First-principles data

crystal & symmetry & case & functional & remark & result \\
\hline
bixbyite In2O3 & Ia-3 & N on O's site next to Sn on In's site, charge 0, on the In site with 6 O at 2.18 Å, atom: N with 1 Sn at 2.07 Å and 3 In at 2.12 to 2.19 Å, part of the defect & r²SCAN ΔSCF & such values missed their lab check & core-level N 1s binding-energy shift (relative to N on O's site at charge -1) 0.72 eV; initial-state part of the N 1s shift (relative to N on O's site at charge -1) 0.66 eV; final-state (screening) part of the N 1s shift (relative to N on O's site at charge -1) 0.06 eV \\
gas-phase ligand exchange between WCl$_6$ and BH$_3$ to form WHCl$_5$ and BH$_2$Cl & - & - & r²SCAN-D4 on a saddle from the learned potential OrbMol-v2 & not checked against measurements; DFT didn't confirm this saddle & transition-state electronic energy relative to the separated reactants (singlet path, step 2 of 2) -27.2 kJ/mol \\
reaction Rh(C2H4)2(Cp)* → Rh(cyclo[CCHCHCHCH])(C2H4)2* + H* on Rh(111) precovered with 12.7 H per nm² & - & 1.57 nm² cell & r²SCAN+rVV10//rev-vdW-DF2 & the same calculation in rev-vdW-DF2 missed its lab check on clean surfaces' barriers; the slab's lower magnetic state isn't used & activation barrier from the adsorbed reactant 0.47 eV; energy of the transition state less that on the clean surface, both relative to the gas 0.21 eV \\
C on S's site in free-standing monolayer 1T-SnS2 & - & - & r²SCAN+rVV10 & a further charge may be stable & most stable charge with Fermi level in mid gap 1 e \\
appearance of Br⁺ from gaseous AsFBr under electron impact (co-products: AsF + 2 e⁻) & - & - & PBE0-D3(BJ)//ωB97X-D3(BJ) & not checked against measurements & thermochemical threshold energy at 0 K 14.56 eV \\
freestanding (010)-oriented Hf$_{0.5}$Zr$_{0.5}$O$_2$ thin film 6 cation layers thick, cut from the ferroelectric orthorhombic Pca2_1 phase & - & polar axis c, Hf and Zr in alternate planes, with 1 × (O added as a peroxide) on each face per 27 Å² cell & r²SCAN+rVV10 & not checked against measurements & mean cation Bader charge in cation layer 1 (counted from the face with the higher vacuum level) 2.62 e; mean cation Bader charge in cation layer 2 (counted from the face with the higher vacuum level) 2.66 e; mean cation Bader charge in cation layer 3 (counted from the face with the higher vacuum level) 2.67 e; mean cation Bader charge in cation layer 4 (counted from the face with the higher vacuum level) 2.67 e; mean cation Bader charge in cation layer 5 (counted from the face with the higher vacuum level) 2.67 e; mean cation Bader charge in cation layer 6 (counted from the face with the higher vacuum level) 2.62 e \\
clean (001) surface of monoclinic WO$_3$ & - & ordered monolayer of the sulfonic acid C12H26O3S (R-SO3H → RSO3* + H*, R = dodecyl, H* on a surface anion), 3.69 molecules per nm², 2 per cell & BEEF-vdW on rev-vdW-DF2 geometries & not checked against measurements; protons moved, so the layer isn't quite the equation's product & reaction energy per molecule (from the uncoated surface and the gas, negative if favourable) -1.50 eV \\
InGaZnO$_4$ with an amorphous structure & - & In atom (neighbours O at 2.11, 2.15, 2.21 and 2.37 Å; H at 1.73 Å; nearest metal Zn at 3.06 Å; 1.73 Å from the defect) at interstitial H (charge -1; as H on metal; nearest metals In at 1.7 Å, Ga at 2.4 Å, In at 2.6 Å, In at 3.1 Å and In at 3.2 Å) & HSE06 on r²SCAN geometries & such values missed their lab check, which had only other elements; a learned potential made the glass; usually not the lowest form at this charge & quadrupole coupling C_Q of ¹¹⁵In -356 MHz; field-gradient asymmetry η 0.59 \\
the reaction SiCl2I2* → SiCl2I* + I* on Si-terminated TaSi2(10-12) & - & - & harmonic transition-state theory on r²SCAN+rVV10//rev-vdW-DF2 & the same calculation in rev-vdW-DF2 missed its lab check on barriers; the surface itself rearranges & log10 of the backward rate constant in s⁻¹ (300 °C, per site at unit coverages) -3.8 \\
wurtzite ZnO & P63mc & vacancy of O next to interstitial H, charge +1 & DFT (r2SCAN) & such values missed their lab check; the H fills the vacancy & initial-state O 1s binding-energy shift from the perfect crystal (mean over 3 atoms 3.1 Å from the defect's centre) 0.47 eV; initial-state O 1s binding-energy shift from the perfect crystal (mean over 6 atoms 3.2 Å from the defect's centre) 0.49 eV; initial-state O 1s binding-energy shift from the perfect crystal (mean over 3 atoms 3.3 Å from the defect's centre) 0.60 eV \\
breakdown of Sc(C$_2$H$_5$)Cl$_2$ already adsorbed on Al/Sc-terminated Al$_3$Sc(111) into ScCl$_2$* and C$_2$H$_5$* & - & - & r²SCAN+rVV10//rev-vdW-DF2 & this method puts whole depositions too far uphill & reaction energy (each species adsorbed separately) 0.03 eV \\
wet-etch reaction in which aqueous HF$_2$⁻ breaks the Si-Si bond of silicon modeled as a SiH$_2$F-SiH$_3$ cluster & - & 3 further explicit waters, etchant at 1 mol/L, associative path & LC-ωPBE-D3(BJ)/SMD//B3LYP-D4 & this method missed its lab check; the change with temperature is unreliable & log10 of the Eyring rate per bond in s⁻¹ (80 °C, 1 mol/L of etchant) -1.1 \\
decomposition of surface-bound Co(CO) to Co* and CO* on Al/Co-terminated CoAl (110) & - & - & RPBE//rev-vdW-DF2 & the program warned about an electronic state & activation barrier from the adsorbed reactant 0.10 eV \\
aqueous conversion of [In(CH2N5)(CH3N5)(OH)(H2O)3]⁺ (octahedral, singlet, ligand bound by 2 ring N, protonated at ring N) to [In(CH3N5)2(OH)2(H2O)2]⁺ (octahedral, singlet, ligand bound by 2 ring N, protonated at ring N ×2) & - & balanced by liquid water; ligand, in any protonation state: 5-aminotetrazolate & LC-ωPBE-D3(BJ)/SMD//B3LYP-D4 with no outer waters & not checked against measurements & standard Gibbs energy change at 25 °C -5.7 kJ/mol \\
Al$_2$O$_3$/4H-SiC(0001) interface & - & C atom (bonded to 4 Si at 1.88 to 1.90 Å; 1.5 Å into the 4H-SiC from the interface at the Si face (0001) of 4H-SiC) in a stack & HSE06 ΔSCF & atoms' shifts narrowly missed their lab check; one small model of the interface & core-level C 1s binding-energy shift (relative to the mean line inside the 4H-SiC) -0.07 eV \\
short-circuited Pd/KNbO$_3$/Pd heterostructure (tetragonal P4mm film, all layers (001)-oriented) & - & 16 cation planes thick, ending in NbO2 below and KO above, fcc Pd strained to fit the film, abrupt single-domain model, polarized toward the top interface, planes counted from the interface that the polarization points away from & r²SCAN+rVV10 & not checked against measurements & mean cation Bader charge in cation plane 1 2.66 e; mean cation Bader charge in cation plane 2 0.84 e; mean cation Bader charge in cation plane 3 2.84 e; mean cation Bader charge in cation plane 4 0.83 e; mean cation Bader charge in cation plane 5 2.84 e; mean cation Bader charge in cation plane 6 0.83 e \\
zinc-blende boron nitride & - & Ru$_\text{i}$ center & r²SCAN with HSE06 band edges & a lower state may be missing; not converged with the cell's size; less sure for a partly filled d or f shell; a charge may not be stable; the host's gap may be too narrow & transition level above valence band (+1/0) 3.87 eV; transition level below conduction band (+1/0) 1.92 eV \\
gas-phase dissociation MoCl5(OMe2) → MoCl4(OMe2) + Cl & - & - & r²SCAN-D4//ωB97X-D3(BJ) & not checked against measurements & bond dissociation energy at 0 K 2.06 eV \\
gaseous SOBr & - & name: bromooxosulfur & binary-encounter-Bethe (BEB) theory on Hartree-Fock orbitals with an ωB97M-V threshold & not checked against measurements & total electron-impact ionization cross section at 70 eV 7.86 Å²; total electron-impact ionization cross section at 100 eV 7.65 Å²; total electron-impact ionization cross section at 200 eV 6.05 Å²; total electron-impact ionization cross section at 500 eV 3.54 Å²; total electron-impact ionization cross section at 1000 eV 2.14 Å² \\
H at the coincidence interface of Cu(111) with Ta-terminated rock-salt TaN(111) & - & most stable site, one solute atom per 0.72 nm², matched at 13:9 surface cells, rotated by 13.9°, TaN strained by -2.3% and -2.3% & DFT (r2SCAN) & an idealized interface, with no sites tried inside the TaN; the partner has distorted & shortest H-Cu distance from the solute 1.84 Å; shortest H-Ta distance from the solute 1.96 Å; shortest H-N distance from the solute 2.53 Å; Bader charge of the H solute -0.59 e; Voronoi volume of the H solute 9.1 Å³ \\
amorphous In-Ga-Zn oxide (In:Ga:Zn = 2:1:1) & - & O atom (bonded to 2 In and 1 Ga; 3.40 Å from the defect) at an O vacancy holding one H (charge +1; as H on metal; the missing O was bonded to 2 In and 1 Ga; nearest metals In at 2.1 Å, In at 2.1 Å, Ga at 2.8 Å, Zn at 3.7 Å and Ga at 3.9 Å) & DFT (r2SCAN) & not checked against measurements; a learned potential made the glass; includes a lasting rearrangement of the glass; without the cell's charged background, about 0.2 eV higher per unit of positive charge; with the core hole its sign may differ & initial-state O 1s binding-energy shift (relative to its element's mean in the defect-free film) -0.06 eV; initial-state O 1s binding-energy shift (relative to the same atom without the defect) -0.14 eV \\
gaseous Pd(allyl)F & - & name: (allyl)fluoropalladium & PBE0-D3(BJ)//ωB97X-D3(BJ) & not checked against measurements & vertical ionization energy 9.06 eV; adiabatic ionization energy 8.76 eV; vertical electron affinity 0.76 eV; adiabatic electron affinity 1.24 eV; anion vertical detachment energy 1.63 eV \\
Ag on W's site in amorphous WSi2 & - & mean over sites & DFT (r2SCAN) & not checked against measurements; a learned potential made the glass; other atoms move most in some hops; some hops end in hardly any well; sites were chosen for an easy hop of the host's atom & barrier to hop into a neighbouring W vacancy 0.74 eV \\
c-silicon & - & Sn$_\text{Si}$–In$_\text{Si}$, charge 0, spin 1/2, about C3v symmetry, nucleus: Si with 4 Si at 2.35 to 2.36 Å, 3.76 Å from the atom with the most spin, mean of 3 alike & PBEsol on HSE06 geometries & the isotropic part lacks core polarization & isotropic ²⁹Si hyperfine coupling a -8.29 MHz; axial ²⁹Si hyperfine coupling b (A∥ = a + 2b) -3.68 MHz \\